First-principles data

rev-vdW-DF2 predicts that the reaction CO2* → CO* + O* on W(110) has a carbon-oxygen distance in the activated complex (bond being broken) of 1.69 Å, an abs(ν_imag) at the TS, rigid slab of 376 cm⁻¹, a Q_ads^TS (Bader, net) of -1.53 e and a ΔE_ZPE‡ for the forward reaction of -0.04 eV.